DFT results

We ran r2SCAN+D4 on AlAuTe2 in Ibam, #72 and found that its electron effective mass in the lightest direction is 0.21 m0, its electron effective mass in the heaviest direction is 0.39 m0, its electron density-of-states effective mass is 0.26 m0, its CB to CB+1 separation ΔE at the CBM k-point is 1.18 eV, its minimum CB to CB+1 separation ΔE_min around the CBM is 1.07 eV and its mh* along the lightest direction is 0.20 m0. When Ga2GeSe2 in P3m1, #156 is calculated with r2SCAN+rVV10, the electron effective mass in the lightest direction is 0.12 m0, the electron effective mass in the heaviest direction is 0.13 m0, the electron density-of-states effective mass is 0.12 m0, the CB to CB+1 separation ΔE at the CBM k-point is 0.77 eV, the minimum CB to CB+1 separation ΔE_min around the CBM is 0.63 eV and the mh* along the lightest direction is 0.28 m0. We ran r2SCAN+rVV10 on Hg2GeSe4 in I-4 and found that its electron effective mass in the lightest direction is 0.10 m0, its electron effective mass in the heaviest direction is 0.12 m0, its electron density-of-states effective mass is 0.10 m0, its CB to CB+1 separation ΔE at the CBM k-point is 1.61 eV, its minimum CB to CB+1 separation ΔE_min around the CBM is 1.51 eV and its mh* along the lightest direction is 0.67 m0. We ran DFT (r2SCAN) on lithium hexahydridoplatinate(IV) in Fm-3m, #225 and found that its electron effective mass in the lightest direction is 0.39 m0, its electron effective mass in the heaviest direction is 0.39 m0, its electron density-of-states effective mass is 0.85 m0, its CB to CB+1 separation ΔE at the CBM k-point is 4.91 eV, its minimum CB to CB+1 separation ΔE_min around the CBM is 4.79 eV and its mh* along the lightest direction is 0.69 m0. We ran DFT (r2SCAN) on CuBa2LiAs2 in P-6m2, #187 and found that its electron effective mass in the lightest direction is 1.06 m0, its electron effective mass in the heaviest direction is 6.23 m0, its electron density-of-states effective mass is 3.18 m0, its CB to CB+1 separation ΔE at the CBM k-point is 0.11 eV, its minimum CB to CB+1 separation ΔE_min around the CBM is 0.11 eV and its mh* along the lightest direction is 0.25 m0. When ZnB2Se4 in I-4, #82 is calculated with r2SCAN+rVV10, the electron effective mass in the lightest direction is 0.27 m0, the electron effective mass in the heaviest direction is 0.39 m0, the electron density-of-states effective mass is 0.46 m0, the CB to CB+1 separation ΔE at the CBM k-point is 0.48 eV, the minimum CB to CB+1 separation ΔE_min around the CBM is 0.10 eV and the mh* along the lightest direction is 0.80 m0. We ran DFT (PBE) on BaHfN2 in P4/nmm and found that its electron effective mass in the lightest direction is 0.207 m0, its electron density-of-states effective mass is 0.959 m0, its CB to CB+1 separation ΔE at the CBM k-point is 0.25 eV, its mh* along the lightest direction is 0.572 m0, its largest principal effective mass of holes is 4.156 m0 and its m*_DOS,h is 3.475 m0. When HfSeI2 in C2/m is calculated with DFT (PBE), the electron effective mass in the lightest direction is 0.28 m0, the electron density-of-states effective mass is 2.48 m0, the CB to CB+1 separation ΔE at the CBM k-point is 0.41 eV, the minimum CB to CB+1 separation ΔE_min around the CBM is 0.31 eV, the mh* along the lightest direction is 0.36 m0 and the m*_DOS,h is 3.71 m0. We ran DFT (r2SCAN) on BiMg4LiSb2 in R-3m, #166 and found that its electron effective mass in the lightest direction is 0.23 m0, its electron effective mass in the heaviest direction is 0.44 m0, its electron density-of-states effective mass is 1.03 m0, its CB to CB+1 separation ΔE at the CBM k-point is 0.21 eV, its minimum CB to CB+1 separation ΔE_min around the CBM is 0.00 eV and its mh* along the lightest direction is 0.14 m0. When tungsten sulfoselenide in P-3m1, #164 is calculated with r2SCAN+rVV10, the electron effective mass in the lightest direction is 0.55 m0, the electron effective mass in the heaviest direction is 0.57 m0, the electron density-of-states effective mass is 1.81 m0, the CB to CB+1 separation ΔE at the CBM k-point is 0.83 eV, the minimum CB to CB+1 separation ΔE_min around the CBM is 0.59 eV and the absolute CBM offset between spin channels is 0.00 eV. We ran DFT (r2SCAN) on AgFeCaAs2 in P21/c, #14 and found that its electron effective mass in the lightest direction is 0.75 m0, its electron effective mass in the heaviest direction is 2.58 m0, its electron density-of-states effective mass is 1.29 m0, its CB to CB+1 separation ΔE at the CBM k-point is 0.08 eV, its minimum CB to CB+1 separation ΔE_min around the CBM is 0.01 eV and its absolute CBM offset between spin channels is 0.00 eV. We ran DFT (r2SCAN) on AlTcGe in C2/m, #12 and found that its electron effective mass in the lightest direction is 0.41 m0, its electron effective mass in the heaviest direction is 0.83 m0, its electron density-of-states effective mass is 0.82 m0, its CB to CB+1 separation ΔE at the CBM k-point is 1.03 eV, its minimum CB to CB+1 separation ΔE_min around the CBM is 0.71 eV and its mh* along the lightest direction is 0.38 m0.